Q: What does HSE give for a (100)-oriented alpha-cristobalite SiO2 surface (P41212, no. 92) (10.2 Å film)?
A: The electron affinity is 4.5 eV.
Experimentally, SiO2 (amorphous) has an electron affinity of 0.9 eV (298 K).

Q: What does MS2 give for a (0001)-oriented 4H-Ge surface (P63/mmc, no. 194) (6.7 Å film, hydrogen-capped) (remark: doubtful: it includes the strain energy of another functional's geometry)?
A: The surface energy γ relative to the bulk crystal and gas-phase H2 is 0.218 J/m2.

Task: estimate the HSE06@PBE result for TaNbO5 (P1, no. 1).
Answer: calculated VBM–CBM gap 4.7 eV

Q: What does MACE-MPA-0 (machine-learned potential) give for the (010) surface of Ag2ZnSnO4 (C2/m) (8.0 Å film)?
A: The E_surf is 0.8 J/m2.

Task: estimate the LDA result for the (11-20) surface of Ge3C (P3m1) (5.3 Å film).
Answer: electronic density of states near the Fermi level (within about 0.2 eV) 0.575 states/eV per atom

Task: estimate the GGA-PBEsol result for a (11-20)-oriented B2AlAsSb2 surface (P3m1, no. 156) (3.8 Å film).
Answer: E_surf 0.8 J/m2

Task: estimate the LDA result for a (11-20)-oriented AlCu surface (P-6m2, no. 187) (6.9 Å film).
Answer: electronic density of states near the Fermi level (within about 0.2 eV) 0.344 states/eV per atom

Task: estimate the r²SCAN result for a (100)-oriented In2AlAs3 surface (I-4m2, no. 119) (8.4 Å film).
Answer: average nearest-neighbor distance ⟨d_NN⟩ 2.537 Å, film thickness measured between the outermost atomic centers 6.914 Å and minimum nearest-neighbour distance 2.427 Å